First-principles data

DFT (r2SCAN) run on low-density amorphous structure of InGaZnO₄ at 5.24 grams per cubic centimetre, O atom (bonded to 2 In and 1 Ga; 3.93 Å from the defect) at interstitial H (charge +1; as a hydroxyl; nearest metals In at 2.6 Å, In at 2.7 Å, In at 2.7 Å, Zn at 2.7 Å and Zn at 3.6 Å) (remark: such values missed their lab check; a learned potential made the glass) finished: nuclear quadrupole coupling constant C_Q of ¹⁷O = 4.34 MHz, EFG asymmetry parameter η = 0.83